First-principles data

α-cristobalite SiO2(101) with a single-silanol density of 4.9 nm⁻², band of the bend of OH bonded to Si (mixed with the Si-O stretch of OH bonded to Si; motion of the slab's own bonds; 5 modes per cell) at the reacting site after the step O-SiMe3* + BCl3 → O-BCl2* + SiMe3Cl (earlier: SiMe3(NMe2) binds at O-H and loses NMe2 as HNMe2), cell area 1.6 nm² / rev-vdW-DF2 (remark: not checked against measurements; the product may have lower forms) / per-cell infrared absorption intensity for light polarized normal to the surface 380 km/mol
clean Si(111)-2×2 with adatoms, band of the Si-H stretch of SiH bonded to two Cl and Si (one mode per cell) at the reacting site after the step SiH2Cl2(g) → SiHCl2* + H* (at an adatom and the nearest rest atom (bare Si and bare Si)), 1.5 nm² cell / PBEsol (remark: not checked against measurements; the product may have lower forms; rough, from few k-points) / IR intensity per cell summed over both in-plane directions 44 km/mol
amorphous InGaZnO4 surface carrying 6.9 × 10¹⁴ OH/cm², band of the Ga-O stretch of O bonded to Ga and Si (one mode per cell) at the reacting site before the step O-SiH2(NHtBu)* + H2O → O-SiH2(OH)* + tBuNH2 (earlier: SiH2(NHtBu)2 binds at O-H and loses NHtBu as tBuNH2), cell area 1.2 nm² / PBEsol (remark: not checked against measurements; one small patch, and a learned potential made the glass) / per-cell infrared absorption intensity for light polarized normal to the surface 0.8 km/mol
Ru(0001), with a quarter layer of O in hcp hollows (2×2), band of the antisymmetric C-H stretch of CH3 bonded to In (4 modes per cell) at the reacting site after the step InMe3 → InMe2* + Me*, cell area 1.0 nm² / r2SCAN+rVV10 (remark: not checked against measurements; the product may have lower forms) / per-cell infrared absorption intensity for light polarized normal to the surface 7.9 km/mol
otherwise clean Si0.75Ge0.25(001)-2×1, band of the Si-H stretch of SiH bonded to three Si (one mode per cell) at the reacting site before the step H* + H* → H2(g) (at the two atoms of one dimer (Si-H and Si-H)), cell area 2.4 nm² / PBEsol (remark: not checked against measurements) / per-cell infrared absorption intensity for light polarized normal to the surface 16 km/mol
hydroxylated h-La2O3(0001) (10.0 OH nm⁻²), band of the bend of OH bonded to two La (mixed with the bend of OH bonded to three La; one mode per cell) at the reacting site after the step O-H* + HfCl4 → O-HfCl3* + HCl, cell area 1.2 nm² / PBEsol (remark: not checked against measurements; one of several forms of this termination; the product may have lower forms; less sure, as it couples to atoms that were held; rough, from few k-points) / IR intensity per cell summed over both in-plane directions 57 km/mol
otherwise H-covered Si0.25Ge0.75(001)-2×1, band of the rock of GeH3 bonded to Si (mixed with the motion of the slab's own bonds; 4 modes per cell) at the reacting site after the step Ge2H6(g) → GeH3* + GeH3* (at the two atoms of one dimer (bare Si and bare Si)), 2.5 nm² cell / r2SCAN+rVV10 (remark: not checked against measurements; the product may have lower forms) / per-cell infrared absorption intensity for light polarized normal to the surface 0.6 km/mol
amorphous HfO2 surface carrying 6.7 × 10¹⁴ OH/cm², band of the bend of OH bonded to two Hf (mixed with the Hf-O stretch of OH bonded to two Hf; the 4th highest in wavenumber of 4 such; one mode per cell) at the reacting site after the step O-H* + HfCl4 → O-HfCl3* + HCl, cell area 1.2 nm² / rev-vdW-DF2 (remark: not checked against measurements; one small patch, and a learned potential made the glass; the product may have lower forms) / per-cell infrared absorption intensity for light polarized normal to the surface 17 km/mol
clean Mo(110) surface, band of the antisymmetric deformation of CH3 bonded to N (the higher in wavenumber of 2 such; 2 modes per cell) at the reacting site before the step NMe2* → NMe* + CH3* (earlier: NMe2 is adsorbed alone), cell area 1.1 nm² / PBEsol (remark: not checked against measurements) / per-cell infrared absorption intensity for light polarized normal to the surface 9.3 km/mol
(10-10) face of AlN whose topmost Al atoms each carry one NH2 and whose topmost N atoms each carry one H, band of the wag of NH2 bonded to Al (the lower in wavenumber of 2 such; one mode per cell) at the reacting site after the step N-H* + HfCl4 → N-HfCl3* + HCl, cell area 0.9 nm² / PBEsol (remark: not checked against measurements; the product may have lower forms; less sure, as it couples to atoms that were held; rough, from few k-points) / IR intensity per cell summed over both in-plane directions 90 km/mol
β-Si3N4(0001) with 6.0 NH2 and 6.0 NH per nm², band of the bend of NH bonded to two Si (the highest in wavenumber of 3 such; one mode per cell) at the reacting site before the step N-HfCl3* + NH3 → N-HfCl2(NH2)* + HCl (earlier: HfCl4 binds at N-H and loses Cl as HCl), 1.5 nm² cell / PBEsol (remark: not checked against measurements) / per-cell infrared absorption intensity for light polarized normal to the surface 6.7 km/mol
W(110) covered by half a monolayer of O in 3-fold hollow sites with (2×1) periodicity, band of the antisymmetric deformation of CH3 bonded to N (mixed with the umbrella of CH3 bonded to N; 4 modes per cell) at the reacting site after the step SiMe3(NMe2) → SiMe3* + NMe2*, cell area 1.1 nm² / r2SCAN+rVV10 (remark: not checked against measurements; the product may have lower forms) / per-cell infrared absorption intensity for light polarized normal to the surface 0.7 km/mol
clean Cu(111) surface, band of the C-C stretch of CH bonded to two C (mixed with the bend of CH bonded to two C; the 3rd highest in wavenumber of 3 such; one mode per cell) at the reacting site after the step aniline → NHPh* + H* (aniline dissociates at a bond to H), cell area 0.9 nm² / PBEsol (remark: not checked against measurements; the product may have lower forms) / per-cell infrared absorption intensity for light polarized normal to the surface 0.3 km/mol
hydroxylated MgO(111) with 13.1 bridging OH groups per nm², band of the umbrella of CH3 bonded to N (6 modes per cell) at the reacting site after the step O-H* + Hf(NMe2)4 → O-Hf(NMe2)3* + HNMe2, cell area 0.9 nm² / rev-vdW-DF2 (remark: not checked against measurements; the product may have lower forms) / per-cell infrared absorption intensity for light polarized normal to the surface 0.5 km/mol
4H-SiC(0001), with one OH on each top Si atom, band of the Si-O stretch of OH bonded to Mo and Si (2 modes per cell) at the reacting site after the step O-H* + MoO2Cl2 → O-MoO2Cl* + HCl, 1.0 nm² cell / rev-vdW-DF2 (remark: not checked against measurements; an idealized termination; the product may have lower forms) / per-cell infrared absorption intensity for light polarized normal to the surface 18 km/mol
(0001)-oriented α-Al2O3 with a hydroxylated surface (15.3 bridging OH sites/nm²), band of the symmetric Si-C stretch of CH3 bonded to Si (one mode per cell) at the reacting site before the step O-H* + O-SiMe2(NMe2)* → (O)2SiMe2* + HNMe2 (earlier: SiMe2(NMe2)2 binds at O-H and loses NMe2 as HNMe2), cell area 1.4 nm² / PBEsol (remark: not checked against measurements; rough, from few k-points) / IR intensity per cell summed over both in-plane directions 120 km/mol
bare (100) surface of TiN, band of the antisymmetric Ti-N stretch of N bonded to Hf and five Ti (one mode per cell) at the reacting site after the step HfCl4 → HfCl3* + Cl*, cell area 1.2 nm² / r2SCAN+rVV10 (remark: not checked against measurements; the product may have lower forms) / per-cell infrared absorption intensity for light polarized normal to the surface 0.0 km/mol
GaN(0001) with OH and H2O coadsorbed in a 3:1 ratio and occupying all top-layer Ga sites, band of the O-H stretch of weakly hydrogen-bonded OH bonded to Ga (the higher in wavenumber of 2 such; one mode per cell), cell area 1.0 nm² / rev-vdW-DF2 (remark: not checked against measurements; the slab has an unscreened polarization field) / per-cell infrared absorption intensity for light polarized normal to the surface 5.2 km/mol
ZrO2(-111) (monoclinic, hydroxylated, 4.5 bridging OH/nm²), band of the Hf-O stretch of O bonded to Hf and two Zr (one mode per cell) at the reacting site after the step O-H* + HfCl4 → O-HfCl3* + HCl, cell area 1.3 nm² / rev-vdW-DF2 (remark: not checked against measurements; the product may have lower forms) / per-cell infrared absorption intensity for light polarized normal to the surface 100 km/mol